1. ordered In₀.₄Ga₀.₆Sb (space group Imm2, #44), -3.6% uniaxial strain along [100]: r2SCAN longest distance from Ga to its first shell of neighbours 2.669 Å, mean transverse strain 0.884 %
2. GaCrF₅ (space group Immm, #71), +3% biaxial strain in the (010) plane: PBEsol longest distance from Ga to its first shell of neighbours 1.955 Å, strain normal to the (010) plane -1.547 %